Ge2SbGaTe5 (space group P3m1), -3% biaxial strain in the (0001) plane
functional: DFT-LDA
density of states within about 0.2 eV of the Fermi level: 0.358 states/eV per atom
energy relative to the unstrained cell: 12.98 meV/atom
mean in-plane stress, positive in tension: -2.691 GPa